DFT results

Formula	Symmetry	Method	Lowest zone-centre optic mode frequency (negative when imaginary) [cm-1]
Ba2SrScTi2O9	P-3m1	DFT (LDA)	94.56